DFT results

According to HSE06 ΔSCF on r2SCAN+rVV10 geometries, a surface As atom (bonded to 3 Ga, and to Si of the adsorbate; 0.4 Å below the adsorbate-free surface's top heavy atom) beside reacted Si2Cl6 (split into Cl5Si2 (on As) and Cl (on Ga)) on clean (110) surface of GaAs (at a coverage of 0.74/nm²) (remark: its lab check passed, but had no case like this; its calibration, in a metal, may not carry over; other products may be lower) has an As 3d5/2 binding energy (referenced to the vacuum level of the adsorbate-free surface, calibrated to one measured line) of 46.26 eV. At the PBEsol ΔSCF on r2SCAN+rVV10 geometries level, an As atom (in AsH; bonded to H, and to N and Si of the surface) of reacted AsH3 (split into AsH (on N and Si), H (on Si) and H (on N)) on pristine β-Si3N4(0001) (at a coverage of 0.67/nm²) (remark: its lab check passed, but had no case like this; the surface is metastable, as it has a lower form; its calibration, in a metal, may not carry over; other products may be lower) shows an As 3d5/2 binding energy (referenced to the vacuum level of the adsorbate-free surface, calibrated to one measured line) of 47.71 eV.